Computed values

r²SCAN+D3(BJ) run on ordered SnSe0.5S0.5Te, ultrathin sheet (remark: doubtful: it includes the strain energy of another functional's geometry) finished: energy of mixing from SnSeTe and SnSTe as such sheets = 2.019 meV/atom